Simulation summary

r2SCAN+rVV10 run on OH-terminated amorphous SiO2 (4.1 OH nm⁻²), loss peak (mostly the O-H stretch of hydrogen-bonded OH bonded to Si) in the infrared difference spectrum (after less before, reacting groups only, field normal to the surface, 20 cm-1 line width) of the step O-H* + SiMe3(NEt2) → O-SiMe2(NEt2)* + CH4, in-plane cell area of 1.5 nm² (remark: such values missed their lab check in r2SCAN+rVV10; one small patch, and a learned potential made the glass; the product may have lower forms) finished: harmonic wavenumber = 3604 cm-1
HSE06 at r2SCAN's lattice run on alpha-Al2O3 (R-3c), carbon-for-aluminum substitution complexed with a magnesium-for-aluminum substitution (C_Al–Mg_Al), charge -1, C1 symmetry, local vibrational mode: the highest of 2, mainly a stretch of O-C (remark: its lab check passed, but had no case like this) finished: harmonic wavenumber = 1181 cm-1
r²SCAN run on HfO2 (Pca21), carbon-for-oxygen substitution complexed with an yttrium-for-hafnium substitution (C_O–Y_Hf), charge -1, at a 4-fold site of O, C1 symmetry, local vibrational mode: the only one, an asymmetric Hf-C-Hf stretch (remark: its lab check passed, but had no case like this) finished: harmonic wavenumber = 861 cm-1, harmonic wavenumber (¹³C in place of ¹²C at the defect's C) = 833 cm-1
r2SCAN+rVV10 run on clean Mo(110) surface, band of the C-C stretch of C bonded to three C and Mo (mixed with the bend of CH bonded to two C and three Mo; one mode per cell) at the reacting site after the step Pt(MeCp)Me3 → Pt(MeCp)Me2* + Me*, in-plane cell area of 1.1 nm² (remark: such values missed their lab check in r2SCAN+rVV10; other bonds also changed, which the equation doesn't show; the product may have lower forms) finished: harmonic wavenumber = 824 cm-1
PBEsol run on OH-terminated amorphous InGaZnO4 (6.9 OH nm⁻²), band of the O-H stretch of OH bonded to Al and In (one mode per cell) at the reacting site after the step O-H* + AlMe3 → O-AlMe2* + CH4, in-plane cell area of 1.2 nm² (remark: such values missed their lab check in r2SCAN+rVV10; one small patch, and a learned potential made the glass; the product may have lower forms) finished: harmonic wavenumber = 3735 cm-1
rev-vdW-DF2 run on Ge(100)-(2×1), with one SH and one H on each dimer, and every SH on the same side of the row, band of the umbrella of CH3 bonded to Si (3 modes per cell) at the reacting site after the step S-H* + SiMe3(NMe2) → S-SiMe3* + HNMe2, 1.3 nm² cell (remark: the product may have lower forms) finished: harmonic wavenumber (intensity-weighted mean) = 1234 cm-1
RPBE run on 2H-MoS2 (P63/mmc), Cl on S's site next to O on S's site, 2H polytype, at the measured lattice, charge +1, C3v symmetry, local vibrational mode: the highest of 3 finished: harmonic wavenumber = 511 cm-1
RPBE at r2SCAN's lattice run on β-Ga2O3 (C2/m), Ge on Ga's site next to interstitial O, charge +1, at a 6-fold site of Ga and a 3-fold site of O, C1 symmetry, local vibrational mode: the only one, mainly a stretch of O-O (remark: its lab check passed, but had no case like this) finished: harmonic wavenumber = 1007 cm-1